First-principles data

With ωB97X-D3(BJ), we obtain for gaseous MoCpCl (name: chloro(cyclopentadienyl)molybdenum) a zero-point energy of 2.312 eV.